Calculated properties

With r2SCAN meta-GGA, we obtain for HfV7S14 (space group P-3) a density of 4.00 g/cm^3 and an E_coh of 4.85 eV per atom.
With r2SCAN meta-GGA, we obtain for Mo4Si7 (space group P-4c2) a density of 6.08 g/cm^3, an energy relative to the most stable decomposition products of 160 meV per atom, an E_coh of 5.32 eV per atom and a total density of states (TDOS) at EF of 0.45 per eV per atom.
Calculations on Eu6Cu22Cd (space group Fm-3m) with r2SCAN meta-GGA yield a density of 8.52 g/cm^3, an energy relative to the most stable decomposition products of 38 meV per atom, an E_coh of 3.53 eV per atom and a total density of states (TDOS) at EF of 0.41 per eV per atom.
Calculations on Sb4Te (space group P-3m1) with r²SCAN+D4 yield a density of 6.32 g/cm^3, an energy relative to the most stable decomposition products of 45 meV per atom and a total density of states (TDOS) at EF of 0.30 per eV per atom.
Calculations on Hf3GeO8 (space group P-43m) (without spin polarization) with r2SCAN meta-GGA yield a density of 9.60 g/cm^3 and an E_coh of 7.13 eV per atom.
With r2SCAN meta-GGA, we obtain for AgAu2Sc6Ga3O15 (space group Cm) a density of 6.12 g/cm^3, an energy relative to the most stable decomposition products of 12 meV per atom and an E_coh of 5.86 eV per atom.
With r2SCAN meta-GGA, we obtain for Sm2ErAu3Sb4 (space group I-42d) a density of 10.44 g/cm^3 and an energy relative to the most stable decomposition products of 3 meV per atom.
Calculations on NaCa3MnMo3O16 (space group P-4) with r²SCAN+rVV10 yield a density of 4.03 g/cm^3, an energy relative to the most stable decomposition products of 43 meV per atom and an E_coh of 5.57 eV per atom.
With r²SCAN+rVV10, we obtain for Cu2ReCl6 (space group R-3) a density of 4.58 g/cm^3, an energy relative to the most stable decomposition products of 27 meV per atom and an E_coh of 3.48 eV per atom.
With r2SCAN meta-GGA, we obtain for YAl12 (space group P63/m) a density of 3.03 g/cm^3, an energy relative to the most stable decomposition products of 101 meV per atom, an E_coh of 3.68 eV per atom and a total density of states (TDOS) at EF of 0.51 per eV per atom.
With r2SCAN meta-GGA, we obtain for Cr3Ta9S16 (space group P-3m1) a density of 7.84 g/cm^3, an energy relative to the most stable decomposition products of 60 meV per atom, an E_coh of 5.76 eV per atom and a total density of states (TDOS) at EF of 0.25 per eV per atom.
With r2SCAN meta-GGA, we obtain for cesium metatitanate (space group Cmcm) a density of 5.06 g/cm^3, an energy relative to the most stable decomposition products of 17 meV per atom and an E_coh of 5.03 eV per atom.
With r²SCAN+rVV10, we obtain for CuNbO3 (space group C2/m) a density of 5.11 g/cm^3, an energy relative to the most stable decomposition products of 52 meV per atom and an E_coh of 6.03 eV per atom.
Calculations on La3Ir2O (space group C2/c) with r2SCAN meta-GGA yield a density of 9.51 g/cm^3, an energy relative to the most stable decomposition products of 104 meV per atom, an E_coh of 6.29 eV per atom and a total density of states (TDOS) at EF of 0.43 per eV per atom.
With r²SCAN+D4, we obtain for Ag7RhC32N24 (space group P1) a density of 2.69 g/cm^3 and an energy relative to the most stable decomposition products of 518 meV per atom.
With r2SCAN meta-GGA, we obtain for Li2MgGeSe4 (space group I-42m) a density of 3.69 g/cm^3, an energy relative to the most stable decomposition products of 10 meV per atom and an E_coh of 3.41 eV per atom. Experimentally, Li2MgGeSe4 (orthorhombic) has a density of 3.686 g/cm³ (single crystal, 153 K, calculated from X-ray cell).
Calculations on Y2GeSe (space group R-3m) with HSE06 hybrid DFT yield a density of 5.47 g/cm^3.
With r²SCAN+rVV10, we obtain for Nb3Sb4Te3 (space group Im-3m) a density of 7.97 g/cm^3, an energy relative to the most stable decomposition products of 71 meV per atom, an E_coh of 4.25 eV per atom and a total density of states (TDOS) at EF of 0.67 per eV per atom.
With r2SCAN meta-GGA, we obtain for W3Ge (space group P4/mmm) a density of 16.69 g/cm^3, an energy relative to the most stable decomposition products of 60 meV per atom, an E_coh of 6.89 eV per atom and a total density of states (TDOS) at EF of 0.36 per eV per atom.
With r2SCAN meta-GGA, we obtain for Y2In4O9 (space group P-3c1) a density of 6.48 g/cm^3, an energy relative to the most stable decomposition products of 44 meV per atom and an E_coh of 5.36 eV per atom.
With r²SCAN+rVV10, we obtain for TlLaSe2 (space group R-3m) a density of 6.57 g/cm^3, an energy relative to the most stable decomposition products of -4 meV per atom and an E_coh of 4.64 eV per atom.
With r2SCAN meta-GGA, we obtain for Tl12Ru12O41 (space group Imm2) a density of 8.93 g/cm^3, an energy relative to the most stable decomposition products of -3 meV per atom and an E_coh of 4.39 eV per atom.
Calculations on Ta10O11 (space group P4/mmm) with r2SCAN meta-GGA yield a density of 12.15 g/cm^3, an energy relative to the most stable decomposition products of 64 meV per atom, an E_coh of 7.50 eV per atom and a total density of states (TDOS) at EF of 0.19 per eV per atom.
Calculations on Ba5Nb3O13 (space group P-3) with r2SCAN meta-GGA yield a density of 4.93 g/cm^3 and an E_coh of 6.22 eV per atom.